formula & space group & case & method & remark & result \\
\hline
Ta$_{2}$MoN$_{3}$(11-20) & P-6m2 & film thickness 4.4 Å & hybrid DFT (HSE06) & - & work function Φ 4.03 eV \\
Ru$_{2}$CuCo$_{2}$ & Cm & - & PET-OMat-S (machine-learned potential) & - & atomic volume 12.4 Å³ per atom \\
MgAu$_{7}$Al$_{2}$(1 1 0) & I4/mmm & film thickness 8.5 Å & DFT (r2SCAN) & - & N(E) within ~0.2 eV of E$_{F}$ 0.269 states/eV per atom \\
Sc$_{2}$Pd$_{8}$Zn$_{2}$InGa$_{3}$ & Immm & - & DFT-PBEsol & - & formation energy per atom -0.71 eV/atom \\
CoAuSn$_{4}$ & R-3m & - & DFT-PBEsol & - & atomic volume 21.8 Å³ per atom \\
RhNiZn2 & P4/mmm & neutral Zn-on-Rh antisite, 32-atom cell & DFT (r2SCAN) & - & N(E) within ~0.4 eV of E$_{F}$ 0.313 states/eV per atom \\
Hf$_{2}$SnSb$_{3}$ & P-4m2 & neutral Sb vacancy (5-fold site), 24-site supercell, all Δμ = 0 relative to the elemental phases & DFT-PBEsol & - & ΔE$_{f}$ 2.91 eV \\
BaCaZn$_{2}$Ga$_{2}$ & P-3m1 & Cd atom occupying a Ga lattice site, on 1 of 8 sublattice sites & r2SCAN+rVV10+SOC & - & N(E) within ~0.4 eV of E$_{F}$ 0.466 states/eV per atom \\
praseodymium chromate(V) (PrCrO$_{4}$) & I4$_{1}$/amd & (1 0 0) slab, film thickness 3.6 Å & DFT (r2SCAN) & - & magnetic moment per atom 0.50 μB/atom \\
YIn$_{7}$ & Fm-3m & Mg atom occupying an In lattice site (next to 12 In), on 1 of 28 sublattice sites & DFT (r2SCAN) & - & N(E) within ~0.4 eV of E$_{F}$ 0.456 states/eV per atom \\
K$_{2}$TiF$_{5}$(1 0 0) & Immm & film thickness 9.9 Å & hybrid DFT (HSE06) & - & magnetic moment per atom 0.12 μB/atom \\
TiPdZn$_{2}$(1 1 0) & F-43m & film thickness 8.6 Å & rMS-RPBEl & doubtful: it includes the strain energy of another functional's geometry & surface energy per unit area 1.57 J/m² \\
ReGaSi & P4/nmm & Zn atom occupying a Ga lattice site, on 1 of 16 sublattice sites & hybrid DFT (HSE06) & - & computed largest energy gap near the Fermi level 0.604 eV; computed energy separation between the highest filled and lowest empty states 0.000 eV \\
MgCuSb & Pnma & Bi atom occupying a Sb lattice site, on 1 of 16 sublattice sites & DFT-PBEsol & - & substitution energy E$_{sub}$ 0.52 eV \\
FePt$_{2}$Ni & P4mm & neutral Pt vacancy (next to 4 Ni and 8 Pt), 32-site supercell, all Δμ = 0 relative to the elemental phases & PET-OMat-S (machine-learned potential) & - & ΔE$_{f}$ 1.43 eV \\
La$_{3}$MnGaS$_{7}$ & P6$_{3}$ & neutral H in an interstitial position, 24-site supercell & PBEsol+DMFT & not the ground state & maximum long-time d-shell magnetic moment in the paramagnetic phase 4.744 μB; maximum equal-time d-shell moment 4.772 μB \\
SiGe(0 1 0) & Cm & d$_{slab}$ = 5.9 Å, hydrogen termination & DFT (r2SCAN) & - & valence band maximum below the vacuum level 4.84 eV \\
Ba$_{2}$Ni$_{2}$As$_{2}$N & P-1 & - & DFT-PBEsol & - & N(E) within ~0.4 eV of E$_{F}$ 0.605 states/eV per atom \\
Ti$_{3}$Ru$_{2}$Cu & P4/mmm & neutral Ti antisite on the Cu site, 24-site supercell, all Δμ = 0 relative to the elemental phases & SevenNet-0 (machine-learned potential) & - & ΔE$_{f}$ 0.22 eV \\
Hf$_{2}$CoAu & P2$_{1}$/m & - & DFT (LDA) & - & N(E) within ~0.2 eV of E$_{F}$ 0.579 states/eV per atom \\
Rb$_{2}$Ag$_{2}$SeTe & P-6m2 & Pt atom occupying an Ag lattice site (next to 3 Te), on 1 of 8 sublattice sites & TM & doubtful: it includes the strain energy of another functional's geometry & substitution energy E$_{sub}$ 0.51 eV \\
Hf$_{2}$PdNi$_{9}$ & P4/mmm & - & r2SCAN+rVV10 & - & N(E) within ~0.4 eV of E$_{F}$ 0.782 states/eV per atom; electron spin polarization in an energy window around E$_{F}$ -48.32 %; largest on-site spin moment 0.766 μB \\
La$_{4}$GeSb(0 0 1) & P2$_{1}$/m & film thickness 8.6 Å & hybrid DFT (HSE06) & doubtful: it includes the strain energy of another functional's geometry & surface energy per unit area 0.89 J/m² \\
Ba$_{2}$SiO$_{2}$S$_{2}$(0 1 0) & P2$_{1}$/m & film thickness 15.1 Å & DFT (r2SCAN) & - & valence band maximum below the vacuum level 5.64 eV \\